First-principles data

DFT-HSE06 predicts that the Co_{Ga} defect in wurtzite GaN (charge state -1, 3 unpaired electrons) has a Co–N distance to the 3 nearest N neighbors of 2.01 Å, a Co–N bond-stretching force constant (3 nearest N neighbours) of 6.1 eV/Å², an interatomic distance r(Co–N) to the 4th closest N atom of 2.03 Å and a Co–N stretching force constant for the 4th nearest N atom of 5.6 eV/Å².